At the HISS+SOC level, AlIrRuTa [Pmmm, orthorhombic] shows a calculated band gap Eg of 0.00 eV.
According to TASK, Al2MgSe4 [R-3m, rhombohedral] has a calculated band gap Eg of 2.93 eV.
At the HSE06 hybrid DFT level, tetragonal O2Zr shows a calculated band gap Eg of 5.71 eV. In the lab, O2Zr (P42/nmc) shows a band gap of 5.8 eV (tetragonal).
According to HSE12s, B2S3 [Cmc21, orthorhombic] (+1% uniaxial deformation along [100], cell otherwise fixed) has a calculated band gap Eg of 3.20 eV. As measured, unstrained B2S3 (phase not stated) has a band gap of 3.7 eV.
According to PBEsol+SOC, Al2Mg2MnRu [Cmmm, orthorhombic] has a calculated band gap Eg of 0.00 eV.
According to r2SCAN0, In3ScSe6 [R3m, rhombohedral] has a calculated band gap Eg of 1.75 eV.
At the DFT (PBEsol) level, Al2LaSiSn [P3m1, trigonal] shows a calculated band gap Eg of 0.00 eV.
According to HSE03, Ga3AlN4 [R-3m] (on the lattice of Sc3AlN4) has a calculated band gap Eg of 1.37 eV. In experiments on Al0.25Ga0.75N (alloy, amorphous), the optical gap is 4.1 eV (film, from transmission cutoff near 300 nm, UV-visible transmission).
According to HSE06 hybrid DFT, Ba4Cd2Sb3P [Cm] has a calculated band gap Eg of 0.97 eV.
According to TASK, γ-InSe [R3m] has a calculated band gap Eg of 1.49 eV. In experiments on it, the band gap is 1.25 eV (γ, single crystal, 298 K, PL peak energy, exfoliated multilayer flake about 20 nm thick, photoluminescence).
At the RS-DDH level, O1-NiO2 [P-3m1, trigonal] (+4.5% shear, axes [11-20] and [0001]) shows a calculated band gap Eg of 2.37 eV.
According to HSE12+SOC, AuNi2W [P4/mmm, tetragonal] (at the lattice parameters of WNi2Cu) has a calculated band gap Eg of 0.00 eV.